Calculated properties

Within r²SCAN, a vacancy–H defect pair (V_La–H_i) in rhombohedral perovskite lanthanum aluminate (net charge -2 e) is found to have a QTAIM charge of a single O atom 3.6 Å away from the defect centre of -1.55 e and a QTAIM charge of a single Al atom 3.8 Å away from the defect centre of 2.52 e.

amorphous Al2SiO5 with one added Al atom (total charge +1, EF halfway between the band edges, sample mean over cells with the metal at each cell's lowest-energy site) was studied in PBEsol on r²SCAN geometries (remark: not checked against measurements; a learned potential made the glass), where its heat of solution relative to bulk Al equals -0.46 eV and its incorporation energy relative to an isolated Al atom equals -4.27 eV.

The reaction HfCl4 → HfCl3* + Cl* at a full inhibitor layer of methanesulfonic acid (bound by MeSO3H → CH3SO3* + ½ H2; 6.1 per nm²), less one molecule per cell, on clean W(110) (1.48 nm² supercell) was studied in optB88-vdW//r²SCAN+rVV10 (remark: not checked against measurements; from a constrained structure, not a true saddle; the inhibitors move aside, over an unknown barrier; the top may be a constrained point on the way into the layer), where its ΔE‡ relative to the separated reactants equals -0.48 eV and its inhibitor-induced shift in transition-state energy (inhibited minus uninhibited surface, each at its best site) equals 1.97 eV.

Within binary-encounter-Bethe (BEB) theory on Hartree-Fock orbitals with an ωB97M-V threshold, gaseous SeH(OEt) (name: ethoxohydridoselenium) (remark: not checked against measurements) is found to have an electron-impact total ionization cross section (TICS) at 70 eV of 11.0 Å², an electron-impact total ionization cross section (TICS) at 100 eV of 10.7 Å², an electron-impact total ionization cross section (TICS) at 200 eV of 8.48 Å², an electron-impact total ionization cross section (TICS) at 500 eV of 4.97 Å² and an electron-impact total ionization cross section (TICS) at 1000 eV of 3.01 Å².

Within HSE06-D3(BJ)//r²SCAN+rVV10, the reaction Si* + F* + HI(g) → SiI* + HF(g) at a top Si atom (originally bonded to 3 N and 1 F) on β-Si3N4(0001) with 6.0 F and 6.0 NH per nm² (1.50 nm² cell) (remark: not checked against measurements) is found to have a ligand-uptake reaction energy of 0.58 eV.

Within r²SCAN+rVV10, the reaction MoO2Cl2 → MoO2Cl* + Cl* at a full inhibitor layer of butanethiol (bound by BuSH + OH* → C4H9S* + H2O; 5.2 per nm²) on amorphous InGaZnO4 with 6.9 OH/nm² (1.16 nm² supercell) (remark: an unconfirmed saddle; one patch of a glass that a learned potential made; the slab has a lower form) is found to have a Mo–O distance between the reacting atoms in the transition state of 2.05 angstrom, a Cl–Zn distance between the reacting atoms in the transition state of 2.65 angstrom, a Mo–Cl distance between the reacting atoms in the transition state of 2.50 angstrom and an O–Zn distance between the reacting atoms in the transition state of 1.91 angstrom.

The reaction Ru(PhEt)(Et-chd·H)* + H2 → Ru(Et-chd·H)(H2)* + PhEt (with the co-reactant's H-H bond parted) on amorphous TiO2 with 4.1 OH per nm², carrying the product of O-H* + Ru(PhEt)(Et-chd) → O-Ru(PhEt)(Et-chd·H)* (1.46 nm² cell, gas at 10 Pa) was studied in transition-state theory on HSE06-D3(BJ)//r²SCAN+rVV10 (remark: not checked against measurements; a lower path may exist; from a constrained structure, not a true saddle; one patch of a glass that a learned potential made; the precursor's own reaction is doubtful; with estimated vibrations), where its log10 of the net rate per site in s⁻¹ at 150 °C, ignoring competing reactions equals -3.1, its log10 of the net rate per site in s⁻¹ at 250 °C, ignoring competing reactions equals -0.9, its log10 of the net rate per site in s⁻¹ at 350 °C, ignoring competing reactions equals 0.4 and its log10 of the net rate per site in s⁻¹ at 450 °C, ignoring competing reactions equals 1.2.

Mo(CO)6/β-Mo2N(001) (mixed Mo/N termination) was studied in r²SCAN+rVV10//rev-vdW-DF2 (remark: the same calculation in rev-vdW-DF2 missed its lab check on binding energies), where its free energy of adsorption with harmonic vibrational contributions at 200 °C and 10 Pa equals -2.62 eV, its free energy of adsorption with harmonic vibrational contributions at 300 °C and 10 Pa equals -2.29 eV and its free energy of adsorption with harmonic vibrational contributions at 400 °C and 10 Pa equals -1.98 eV.

Within r²SCAN, Zr solute in copper dialuminide (space group I4/mcm) (chemical-potential range limited by precipitation of the pure elements or by vacancies forming spontaneously, without other compounds as competing phases) (remark: this method missed its lab check; this route is in doubt) is found to have a Q (V_Al mechanism, equilibrium, Cu-rich, from the most stable site) of 1.82 eV and an equilibrium Ea for Al-vacancy-assisted diffusion from the ground-state site, Al-rich of 2.06 eV.

rutile TiO2 with 2 Ti replaced by Al and 1 oxygen vacancy in a supercell of 8 formula units (pseudomorphic (101) film on MoO2, lowest-energy arrangement identified, space group P1, parent rutile axes, single-domain constant-strain response at 0 K) was studied in PBEsol (remark: the same calculation in r2SCAN+rVV10 missed its lab check; the cell is polar, so this may be a frozen ferroelectric's response; undoped rutile TiO2 comes out much too soft), where its Tr(ε_static)/3 equals 65.2, its out-of-plane static dielectric constant equals 76.8, its static εr (E ∥ a) equals 35.7, its static dielectric tensor component εbb equals 41.8 and its total (ionic + electronic) dielectric constant in the c direction equals 118.

Within DD-PBE0 on HSE06 geometries, an In–vacancy defect pair (In_Si–V_Si) in silicon (charge -2, spin 1/2, about C2h symmetry, nucleus: Si with 4 Si at 2.35 to 2.36 Å, 3.91 Å from the atom with the most spin, mean of 4 alike) (remark: the isotropic part lacks core polarization) is found to have an isotropic HFCC of ²⁹Si of -8.34 MHz and a ²⁹Si anisotropic hyperfine parameter b (with A∥ = a + 2b) of -1.98 MHz.

adsorbed F atom on the bare (10-10) surface of GaN (θ = 1.01 nm⁻²) was studied in r²SCAN+rVV10 (remark: not checked against measurements), where its adsorption energy, defined as E(adsorbate/surface) − E(surface) − E(free adsorbate) equals -3.96 eV and its adsorption energy with respect to 1/2 F2(g) equals -3.10 eV.

Within transition-state theory on r²SCAN+rVV10, one Ar atom in FSG dielectric (SiOF) with [F] = 7 at.% (Si36F8O68) (single-cell bottleneck, center-to-nearest-atom distance 2.44 Å in the pristine glass, closest approach 2.76 Å between Ar and F) (remark: not checked against measurements; the glass is a bond-switching model; uncertain by an order of magnitude or more; a real film may be far more permeable) is found to have a log_10 of the 200 °C dilute-gas permeability through that cell, expressed in mol s⁻¹ m⁻¹ Pa⁻¹ of -16.9, a log_10 of the 400 °C dilute-gas permeability through that cell, expressed in mol s⁻¹ m⁻¹ Pa⁻¹ of -15.9 and a log_10 of the 900 °C dilute-gas permeability through that cell, expressed in mol s⁻¹ m⁻¹ Pa⁻¹ of -14.9.

a cluster of 2 Pt atoms on the bare ZrN(100) surface (most stable isomer lying flat on the surface) was studied in r²SCAN+rVV10, where its minimum intra-cluster Pt-Pt bond length equals 2.58 angstrom, its nearest-neighbour distance to surface Zr equals 2.70 angstrom, its total Bader charge of the cluster equals -1.65 e, its net Hirshfeld spin moment of the cluster equals 0.8 μ_B and its metal–support adhesion energy of the whole cluster, with the free cluster held in its adsorbed shape (positive if bound) equals 7.75 eV.

the gas-phase dissociative electron attachment e⁻ + HSCH2CH2SH → HSCH2CH2S + H⁻ (parent molecule: 1,2-ethanedithiol) was studied in B2GP-PLYP-D3(BJ)//ωB97X-D3(BJ) (remark: not checked against measurements), where its thermodynamic energy threshold E_thr at 0 K equals 3.07 eV.

Within ωB97M-V//ωB97X-D3(BJ), gaseous RuO2I2 (name: diiododioxoruthenium) is found to have an I 5p contribution to the orbital from which the electron is removed in vertical ionisation of 88 %, a Ru 4d contribution to the orbital from which the electron is removed in vertical ionisation of 7 %, an O 2p contribution to the orbital from which the electron is removed in vertical ionisation of 4 % and a √⟨r²⟩ of the orbital emptied upon vertical ionization of 1.9 angstrom.

a free pair of neutral neon and silicon atoms (lowest electronic state found, head-on collision, vs. center-of-mass energy) was studied in scalar-relativistic ωB97M-V (remark: not checked against measurements), where its minimum interatomic separation R_min in a collision at 1 eV equals 1.855 angstrom, its minimum interatomic separation R_min in a collision at 3 eV equals 1.544 angstrom, its minimum interatomic separation R_min in a collision at 10 eV equals 1.238 angstrom, its minimum interatomic separation R_min in a collision at 30 eV equals 1.003 angstrom, its minimum interatomic separation R_min in a collision at 100 eV equals 0.773 angstrom and its minimum interatomic separation R_min in a collision at 300 eV equals 0.557 angstrom.

the AsF2⁺ + O + 2e⁻ channel in electron ionization of gaseous AsOF2 was studied in r²SCAN-D4//ωB97X-D3(BJ) (remark: not checked against measurements), where its thermodynamic energy threshold E_thr at 0 K equals 12.76 eV.

the gas-phase dissociative ionization e⁻ + IrCp(C2H4)(CO) → IrCp(C2H4)⁺ + CO + 2 e⁻ was studied in B2GP-PLYP-D3(BJ)//ωB97X-D3(BJ) (remark: not checked against measurements), where its thermodynamic energy threshold E_thr at 0 K equals 9.70 eV.

the in-plane V_Se–V_Se complex in freestanding single-layer 2H-WSe2 was studied in dielectric-dependent range-separated hybrid r²SCAN (remark: such values missed their lab check), where its (0/-) CTL above the VBM equals 1.79 eV, its (0/-) CTL below the CBM equals 0.79 eV, its ε(0/-1) vs. vacuum equals -3.98 eV, its (-/2-) CTL above the VBM equals 2.60 eV, its (-/2-) CTL below the CBM equals -0.02 eV and its ε(-1/-2) vs. vacuum equals -3.17 eV.

Within harmonic transition-state theory on RPBE//rev-vdW-DF2, the reaction Ir(MeCp)(chd)* → Ir(chd)* + (MeCp)* on Ir(111) precovered with 3.7 NH per nm² (1.61 nm² cell, chd: 1,3-cyclohexadiene) (remark: the search may have missed a lower arrangement of the layer; any barrier to entering the layer is left out; DFT didn't follow the whole path; may be too fast, as any rise to the separated fragments isn't counted) is found to have a log10 γ (reaction probability per gas-phase collision with the surface, no blocking by the layer, 300 °C) of -23.0.

An inhibitor layer of 1,3-dimethylimidazol-2-ylidene (bound by IMe → C5H7N2* + ½ H2) on clean (100)-oriented TiN surface (1.78 nm² supercell) was studied in rev-vdW-DF2//r²SCAN+rVV10 (remark: r2SCAN+rVV10 missed its lab check on layers' densities and losses), where its saturated surface coverage, with filling stopped when sites run out or the energy gain per further molecule is more than 0.5 eV below that of the first equals 3.4 molecules per nm².

the B-doped (10-11)[1-210] symmetric tilt GB in hcp Ru (most favorable segregation site, 1 solute per 0.66 nm²) was studied in r²SCAN, where its shortest B-Ru distance from the solute equals 2.02 angstrom, its Bader charge of the boron solute equals -0.09 e and its B solute Voronoi volume equals 9.0 Å3.

A Mg–vacancy defect pair (Mg_In–V_O) in bixbyite indium oxide (charge +2, spin 1/2, on the In site with 6 O at a mean 2.19 Å, about C1 symmetry, nucleus: In with 6 O at 2.15 to 2.26 Å, 2.26 Å from the atom with the most spin) was studied in PBEsol on HSE06 geometries, where its NQCC of ¹¹⁵In equals 135 MHz and its spin density integrated over the atom's Voronoi cell equals -0.003 electrons.

platinum (space group Fm-3m) (sheared along [001] on (110), cell otherwise free to relax) was studied in r²SCAN (remark: not checked against measurements; a lower, probably false magnetic state was set aside; sensitive to the electronic smearing; in r2SCAN an instability sets in before the peak), where its critical engineering shear strain at the stress peak equals 14 %.

a 3-layer stack of MoSi2N4 in AbBcBbA CaAbAaC AcCbCcA stacking (registry given bottom first, anions in caps) was studied in rev-vdW-DF2 (remark: not checked against measurements), where its fixed lattice constant (a = a_monolayer) equals 2.903 angstrom, its per-interface interlayer cohesive energy equals 24.17 meV/Å^2, its potential step ΔV (upper minus lower vacuum) equals -136.0 mV and its 2D sheet polarization normal to the plane (positive toward the top) equals -1.204 pC/m.

Within scalar-relativistic Hartree-Fock, a free pair of neutral phosphorus and molybdenum atoms (lowest electronic state found, head-on collision, vs. center-of-mass energy) (remark: not checked against measurements) is found to have a minimum interatomic separation R_min in a collision at 1 eV of 1.969 angstrom, a minimum interatomic separation R_min in a collision at 3 eV of 1.804 angstrom, a minimum interatomic separation R_min in a collision at 10 eV of 1.558 angstrom, a minimum interatomic separation R_min in a collision at 30 eV of 1.312 angstrom, a minimum interatomic separation R_min in a collision at 100 eV of 1.030 angstrom and a minimum interatomic separation R_min in a collision at 300 eV of 0.778 angstrom.

Within RPBE//r²SCAN+rVV10, the reaction SiHCl(g) → SiHCl* (addition to dangling bonds; the Si atom bridges the two sites) at the two atoms of one dimer (bare Ge and bare Ge) on adsorbate-free Si(001)-(2×1) (2.36 nm² surface cell) (remark: not checked against measurements) is found to have an E(product) − E(separated reactants) of -1.84 eV.

Within HSE06 on r²SCAN geometries, an O atom (bonded to 2 In and 2 Ga; 3.21 Å from the defect) at an O vacancy (charge 0; the missing O was bonded to 3 In and 1 Ga; nearest metals Ga at 1.8 Å, In at 1.8 Å, In at 2.2 Å, In at 2.5 Å and Ga at 3.3 Å) in amorphous In-Ga mixed oxide with a molar In-to-Ga ratio of 1:1 (remark: such values missed their lab check; a learned potential made the glass) is found to have a ¹⁷O C_Q of -2.15 MHz.

W(CO)6/(2×1)-O/Mo(110) with half a monolayer of threefold-site O (molecularly adsorbed at 0.89 per nm²) was studied in r²SCAN+rVV10 (remark: at best metastable, as a reacted form is lower in r2SCAN+rVV10), where its total Bader charge summed over the adsorbate atoms, net of nuclear charge equals -1.07 e and its work function shift upon adsorption equals 0.00 eV.

Within r²SCAN+rVV10//rev-vdW-DF2, the reaction CH2CHN* → CHCHN* + H* on Al/Ni-terminated NiAl(110) (remark: the same calculation in rev-vdW-DF2 missed its lab check) is found to have an activation barrier relative to the adsorbed reactant of 0.67 eV.

Within PBE0-D3(BJ)//ωB97X-D3(BJ), the CoH2⁻ + Cl dissociation channel of electron attachment to an isolated CoH2Cl molecule (remark: not checked against measurements; a ground state's spin is unsure; a species has a lower, rearranged form) is found to have a thermodynamic energy threshold E_thr at 0 K of 0.76 eV.